DFT results

formula  symmetry  case  functional  average volume per atom [Å3/atom]
C2H6Hg2O6S2  C2/c  at 3 GPa  r2SCAN+D3(BJ)  11.1